DFT results

wurtzite AlN in P63mc, S at the N position paired with Mg at the Al position, charge +1, spin 1/2, about Cs symmetry, nucleus: Al with 4 N at 1.86 to 1.96 Å, 1.96 Å from the atom with the most spin
functional: DD-PBE0 on HSE06 geometries
remark: the isotropic part lacks core polarization
isotropic hyperfine parameter a for ²⁷Al: -25.8 MHz
²⁷Al dipolar hyperfine coupling b (A∥ = a_iso + 2b): 2.59 MHz

α-Al2O3 in R-3c, Zr at the Al position paired with Hf at the Al position, charge -1, spin 1/2, about C1 symmetry, nucleus: Al with 6 O at 1.74 to 2.06 Å, 3.33 Å from the atom with the most spin, mean of 2 alike
functional: HSE06
remark: the isotropic part lacks core polarization
isotropic hyperfine parameter a for ²⁷Al: 18.8 MHz
²⁷Al dipolar hyperfine coupling b (A∥ = a_iso + 2b): 1.09 MHz